DFT results

HSE06 hybrid DFT run on Cs2PtVS4 (space group Fddd) finished: calculated min. direct gap = 1.00 eV